First-principles data

According to r2SCAN+rVV10, BiP8Cl3 in Cm, no. 8 has a calculated smallest valence-to-conduction band separation at the same k-point of 1.03 eV. According to DFT-HSE06, Sr3MgSiP4 in C2, no. 5 has a calculated smallest valence-to-conduction band separation at the same k-point of 2.07 eV. At the DFT-HSE06 level, Na2PtBr6 (sodium hexabromoplatinate) in R-3, no. 148 shows a calculated smallest valence-to-conduction band separation at the same k-point of 2.80 eV. According to DFT-HSE06, Pb2OF2 in Pnma has a calculated smallest valence-to-conduction band separation at the same k-point of 3.85 eV. According to DFT-HSE06, Th2Se3S in P-62m, no. 189 has a calculated smallest valence-to-conduction band separation at the same k-point of 0.79 eV. At the DFT-HSE06 level, half-Heusler TiPdSn shows a calculated smallest valence-to-conduction band separation at the same k-point of 1.65 eV. According to DFT-HSE06, Nb3TeI4Cl3 in P3m1, no. 156 has a calculated smallest valence-to-conduction band separation at the same k-point of 1.57 eV. At the DFT-HSE06 level, Tm2MgO4 in Fd-3m (remark: 4f levels left out) shows a calculated smallest valence-to-conduction band separation at the same k-point of 5.77 eV. According to DFT-HSE06, W3Te2Br2 in P-1, no. 2 has a calculated smallest valence-to-conduction band separation at the same k-point of 2.08 eV. At the DFT-HSE06 level, PaO2F in P-3m1, no. 164 shows a calculated smallest valence-to-conduction band separation at the same k-point of 5.05 eV. According to DFT-HSE06, CoPS (cobalt phosphosulfide) in P213, no. 198 has a calculated smallest valence-to-conduction band separation at the same k-point of 2.46 eV. At the DFT-HSE06 level, LiFeS2 in I222, no. 23 shows a calculated smallest valence-to-conduction band separation at the same k-point of 2.65 eV. According to r2SCAN+rVV10, LiHo(CN2)2 in C2/m, no. 12 (remark: 4f levels left out) has a calculated smallest valence-to-conduction band separation at the same k-point of 3.97 eV. According to DFT-HSE06, CdBe3Te4 in I-42m, no. 121 has a calculated smallest valence-to-conduction band separation at the same k-point of 2.75 eV. At the DFT-r2SCAN level, Ruddlesden–Popper Li2La2Ti3O10 shows a calculated smallest valence-to-conduction band separation at the same k-point of 2.70 eV. In the lab, it shows a band gap of 3.64 eV (powder). According to DFT-HSE06, Sr2LaAl2NbO9 in P-3m1, no. 164 has a calculated smallest valence-to-conduction band separation at the same k-point of 4.56 eV. At the DFT-HSE06 level, LiLa2SbN4 in I-4, no. 82 shows a calculated smallest valence-to-conduction band separation at the same k-point of 3.17 eV. At the DFT-HSE06 level, CdVF4 in P21/c shows a calculated smallest valence-to-conduction band separation at the same k-point of 1.43 eV. At the DFT-HSE06 level, BaAuF in P4/nmm shows a calculated smallest valence-to-conduction band separation at the same k-point of 2.08 eV, a crystal density of 7.83 g/cm3 and a formation energy with respect to competing phases of 124 meV/atom. According to DFT-HSE06, Ba5MoSi2O12 in C2, no. 5 has a calculated smallest valence-to-conduction band separation at the same k-point of 4.22 eV. At the DFT-HSE06 level, Cs4SrBi2 in P42/mcm, no. 132 shows a calculated smallest valence-to-conduction band separation at the same k-point of 0.63 eV. According to DFT-HSE06, CrVO3 in R-3, no. 148 has a calculated smallest valence-to-conduction band separation at the same k-point of 3.03 eV. According to DFT-HSE06, LuZrTaO6 in Pmn21, no. 31 has a calculated smallest valence-to-conduction band separation at the same k-point of 5.32 eV. According to DFT-HSE06, Cu2TiBr6 in C2/m has a calculated smallest valence-to-conduction band separation at the same k-point of 1.80 eV.